Simulation summary

Task: estimate the SevenNet-l3i5 (machine-learned potential) result for BaSrZr2O6 [Amm2] (+3% biaxial strain in the (001) plane).
Answer: total energy per atom referenced to zero strain 22.36 meV per atom and mean in-plane stress σ$_∥$ (positive = tensile) 7.598 GPa

Task: estimate the PET-OMat-S (machine-learned potential) result for tetragonal Pt$_2$CoFe$_2$ [I4mm].
Answer: wavenumber of the lowest-lying optical phonon at the Brillouin zone centre (negative if imaginary) 77.33 cm⁻¹

Q: What does r2SCAN give for monoclinic PtCoHf$_2$Si$_4$ [Pm] ((001) in-plane biaxial strain of +4.5%)?
A: The D(E) averaged from about 0.2 eV below to about 0.2 eV above E$_F$ is 0.412 states/eV per atom.

Q: What does PBEsol give for rhombohedral LiSbS$_3$ [R3c] (remark: doubtful)?
A: The m$_e$* is 0.57 m₀.